Simulation summary

hafnium carbide (HfC), thin (001)-oriented layer, about 12 Å thick, with V for the outermost Hf | r²SCAN | electron work function 4.5 eV
HfZrZn (I4mm, No. 107), (110) facet, 6.8 Å film | GGA-PBEsol | electron work function 4.2 eV